1. Cs<sub>2</sub>Al<sub>2</sub>P<sub>2</sub>S [C2/m, no. 12], +1% (001) biaxial strain: DFT (r2SCAN) frequency of the lowest Γ-point optical mode (negative values denote imaginary frequencies) 51.20 cm⁻¹
2. rhombohedral lithium niobate [R3c, no. 161]: DFT (r2SCAN) frequency of the lowest Γ-point optical mode (negative values denote imaginary frequencies) 156.1 cm⁻¹, directionally averaged lattice thermal conductivity κ<sub>L</sub> at 300 K 4.562 W/m·K, lattice thermal conductivity perpendicular to the c axis at 300 K 4.021 W/m·K, lattice thermal conductivity κ<sub>L</sub> along c at 300 K 5.646 W/m·K, mean κ<sub>lat</sub> of the monoisotopic crystal at T = 300 K 4.570 W/m·K; vs measured: thermal conductivity 4.2 W/(m K) (300 K, may be up to 25% too high), thermal conductivity 4.5 W/(m K) (single crystal, in the basal plane, 300 K), thermal conductivity 4.4 W/(m K) (single crystal, along c, 300 K)